Calculated properties

At the r2SCAN meta-GGA level, Ni<sub>10</sub>Ga<sub>6</sub>B (space group P-31m) shows a Ga-site V<sub>zz</sub> of -6.10 ×10²¹ V/m², a Ga-site field-gradient asymmetry parameter of 0.93, a magnitude of the Ga quadrupole coupling constant of 25.2 MHz, a highest NQR transition frequency for Ga of 14.3 MHz, a B-site V<sub>zz</sub> of -0.54 ×10²¹ V/m² and a B-site field-gradient asymmetry parameter of 0.00.

According to r2SCAN meta-GGA, ordered CuTe<sub>0.5</sub>Se<sub>0.5</sub> (space group R3m) has a Te-site V<sub>zz</sub> of -7.96 ×10²¹ V/m², a Te-site field-gradient asymmetry parameter of 0.00, a Se-site V<sub>zz</sub> of 1.14 ×10²¹ V/m² and a Se-site field-gradient asymmetry parameter of 0.00.

At the r2SCAN meta-GGA level, Zr<sub>2</sub>IrGe (space group P2<sub>1</sub>/m) shows a Ge-site V<sub>zz</sub> of -3.51 ×10²¹ V/m², a Ge-site field-gradient asymmetry parameter of 0.78, a magnitude of the Ge quadrupole coupling constant of 16.6 MHz and a highest NQR transition frequency for Ge of 2.63 MHz.

At the r2SCAN meta-GGA level, Ca<sub>2</sub>PdGa (space group P2<sub>1</sub>/m) shows a Pd-site V<sub>zz</sub> of -6.64 ×10²¹ V/m², a Pd-site field-gradient asymmetry parameter of 0.34, a magnitude of the Pd quadrupole coupling constant of 106 MHz, a highest NQR transition frequency for Pd of 31.1 MHz, a Ga-site V<sub>zz</sub> of 3.41 ×10²¹ V/m² and a Ga-site field-gradient asymmetry parameter of 0.13.

At the r2SCAN+rVV10 level, Pt<sub>2</sub>GeO<sub>6</sub> (space group C2/m) shows a Ge-site V<sub>zz</sub> of 7.80 ×10²¹ V/m², a Ge-site field-gradient asymmetry parameter of 0.50, a magnitude of the Ge quadrupole coupling constant of 37.0 MHz and a highest NQR transition frequency for Ge of 6.04 MHz.

According to r2SCAN meta-GGA, YScCo2Ga (space group Imm2) has an Y-site V<sub>zz</sub> of -5.41 ×10²¹ V/m², an Y-site field-gradient asymmetry parameter of 0.92, a Sc-site V<sub>zz</sub> of -2.84 ×10²¹ V/m², a Sc-site field-gradient asymmetry parameter of 0.78, a magnitude of the Sc quadrupole coupling constant of 15.1 MHz and a highest NQR transition frequency for Sc of 3.02 MHz.

At the r2SCAN+U level, Na<sub>2</sub>BaCoV<sub>2</sub>O<sub>8</sub> (space group P-3) shows a V-site V<sub>zz</sub> of -1.79 ×10²¹ V/m², a V-site field-gradient asymmetry parameter of 0.04, a magnitude of the V quadrupole coupling constant of 2.26 MHz and a highest NQR transition frequency for V of 0.483 MHz.

According to r2SCAN meta-GGA, Sr2CaWO6 (space group C2/m) has a Sr-site V<sub>zz</sub> of -5.10 ×10²¹ V/m², a Sr-site field-gradient asymmetry parameter of 0.61, a magnitude of the Sr quadrupole coupling constant of 37.6 MHz, a highest NQR transition frequency for Sr of 6.07 MHz, a Ca-site V<sub>zz</sub> of -1.37 ×10²¹ V/m² and a Ca-site field-gradient asymmetry parameter of 0.07.

According to r2SCAN+U, MnVF<sub>6</sub> (space group P-1) has a Mn-site V<sub>zz</sub> of -1.59 ×10²¹ V/m², a Mn-site field-gradient asymmetry parameter of 0.38, a magnitude of the Mn quadrupole coupling constant of 12.7 MHz, a highest NQR transition frequency for Mn of 3.71 MHz, a V-site V<sub>zz</sub> of 10.9 ×10²¹ V/m² and a V-site field-gradient asymmetry parameter of 0.19.

At the r2SCAN+rVV10 level, C<sub>20</sub>H<sub>20</sub>CuN<sub>10</sub>O<sub>8</sub> (space group P-1) shows a Cu-site V<sub>zz</sub> of -9.37 ×10²¹ V/m², a Cu-site field-gradient asymmetry parameter of 0.20, a magnitude of the Cu quadrupole coupling constant of 49.9 MHz and a highest NQR transition frequency for Cu of 25.1 MHz.

According to r2SCAN meta-GGA, ZrPtIn<sub>5</sub> (space group P4/mmm) has a Zr-site V<sub>zz</sub> of -2.22 ×10²¹ V/m², a Zr-site field-gradient asymmetry parameter of 0.00, a magnitude of the Zr quadrupole coupling constant of 9.46 MHz and a highest NQR transition frequency for Zr of 2.84 MHz.

According to r2SCAN meta-GGA, La2P4O13 (space group C2221) has a La-site V<sub>zz</sub> of -5.41 ×10²¹ V/m², a La-site field-gradient asymmetry parameter of 0.66, a magnitude of the La quadrupole coupling constant of 27.0 MHz and a highest NQR transition frequency for La of 5.51 MHz.

According to r2SCAN meta-GGA, Ba<sub>4</sub>Sn<sub>9</sub>Bi<sub>3</sub> (space group P6<sub>3</sub>/mmc) has a Bi-site V<sub>zz</sub> of 64.6 ×10²¹ V/m², a Bi-site field-gradient asymmetry parameter of 0.37, a magnitude of the Bi quadrupole coupling constant of 659 MHz and a highest NQR transition frequency for Bi of 109 MHz.

According to r2SCAN meta-GGA, Sr2Ag3InAl4 (space group P-4m2) has a Sr-site V<sub>zz</sub> of 2.69 ×10²¹ V/m², a Sr-site field-gradient asymmetry parameter of 0.38, a magnitude of the Sr quadrupole coupling constant of 19.9 MHz, a highest NQR transition frequency for Sr of 3.27 MHz, an In-site V<sub>zz</sub> of -6.78 ×10²¹ V/m² and an In-site field-gradient asymmetry parameter of 0.00.

At the r2SCAN+U+rVV10 level, CH<sub>2</sub>CoO<sub>3</sub> (space group R-3) shows a Co-site V<sub>zz</sub> of 10.7 ×10²¹ V/m², a Co-site field-gradient asymmetry parameter of 0.27, a magnitude of the Co quadrupole coupling constant of 108 MHz, a highest NQR transition frequency for Co of 23.0 MHz, a C-site V<sub>zz</sub> of 4.09 ×10²¹ V/m² and a C-site field-gradient asymmetry parameter of 0.52.

According to r2SCAN meta-GGA, Ag<sub>6</sub>Ga<sub>2</sub>Sn (space group C2/c) has a Ga-site V<sub>zz</sub> of 6.09 ×10²¹ V/m², a Ga-site field-gradient asymmetry parameter of 0.94, a magnitude of the Ga quadrupole coupling constant of 25.2 MHz, a highest NQR transition frequency for Ga of 14.3 MHz, a Sn-site V<sub>zz</sub> of -9.48 ×10²¹ V/m² and a Sn-site field-gradient asymmetry parameter of 0.87.

At the r2SCAN meta-GGA level, LiAlCl<sub>4</sub> (space group P2<sub>1</sub>/c) shows a Li-site V<sub>zz</sub> of 0.04 ×10²¹ V/m², a Li-site field-gradient asymmetry parameter of 0.54, a magnitude of the Li quadrupole coupling constant of 0.038 MHz, a highest NQR transition frequency for Li of 0.020 MHz, an Al-site V<sub>zz</sub> of 0.88 ×10²¹ V/m² and an Al-site field-gradient asymmetry parameter of 0.81.

According to r2SCAN+rVV10, C<sub>12</sub>H<sub>21</sub>NO (space group P2<sub>1</sub>) has an O-site V<sub>zz</sub> of 15.7 ×10²¹ V/m², an O-site field-gradient asymmetry parameter of 0.94, a magnitude of the O quadrupole coupling constant of 9.73 MHz, a highest NQR transition frequency for O of 2.60 MHz, a N-site V<sub>zz</sub> of -10.2 ×10²¹ V/m² and a N-site field-gradient asymmetry parameter of 0.03.

At the r2SCAN meta-GGA level, Na<sub>2</sub>NpTeO<sub>7</sub> (space group Ama2) shows a Te-site V<sub>zz</sub> of 21.5 ×10²¹ V/m² and a Te-site field-gradient asymmetry parameter of 0.06.

At the r2SCAN+rVV10 level, Y<sub>5</sub>CoTe<sub>4</sub> (space group I4/m) shows a Co-site V<sub>zz</sub> of -11.7 ×10²¹ V/m², a Co-site field-gradient asymmetry parameter of 0.02, a magnitude of the Co quadrupole coupling constant of 119 MHz, a highest NQR transition frequency for Co of 25.5 MHz, a Te-site V<sub>zz</sub> of 5.75 ×10²¹ V/m² and a Te-site field-gradient asymmetry parameter of 0.68.

At the r2SCAN meta-GGA level, MoFeB (space group Pnma) shows a Mo-site V<sub>zz</sub> of 2.80 ×10²¹ V/m², a Mo-site field-gradient asymmetry parameter of 0.69, a magnitude of the Mo quadrupole coupling constant of 1.49 MHz, a highest NQR transition frequency for Mo of 0.414 MHz, a Fe-site V<sub>zz</sub> of -0.89 ×10²¹ V/m² and a Fe-site field-gradient asymmetry parameter of 0.53.

At the r2SCAN meta-GGA level, Sr<sub>2</sub>Ag<sub>5</sub>Zn<sub>4</sub> (space group Fmmm) shows a Sr-site V<sub>zz</sub> of 4.00 ×10²¹ V/m², a Sr-site field-gradient asymmetry parameter of 0.34, a magnitude of the Sr quadrupole coupling constant of 29.5 MHz, a highest NQR transition frequency for Sr of 4.87 MHz, a Zn-site V<sub>zz</sub> of -4.08 ×10²¹ V/m² and a Zn-site field-gradient asymmetry parameter of 0.33.

At the r2SCAN meta-GGA level, InTaO<sub>4</sub> (space group Pnc2) shows an In-site V<sub>zz</sub> of -7.05 ×10²¹ V/m², an In-site field-gradient asymmetry parameter of 0.76, a magnitude of the In quadrupole coupling constant of 132 MHz, a highest NQR transition frequency for In of 20.9 MHz, a Ta-site V<sub>zz</sub> of -24.8 ×10²¹ V/m² and a Ta-site field-gradient asymmetry parameter of 0.72.

According to r2SCAN meta-GGA, Ca<sub>2</sub>Mg<sub>2</sub>GeSi (space group P4mm) has a Mg-site V<sub>zz</sub> of 0.153 ×10²¹ V/m², a Mg-site field-gradient asymmetry parameter of 0.93, a magnitude of the Mg quadrupole coupling constant of 0.739 MHz, a highest NQR transition frequency for Mg of 0.197 MHz, a Ge-site V<sub>zz</sub> of 3.73 ×10²¹ V/m² and a Ge-site field-gradient asymmetry parameter of 0.00.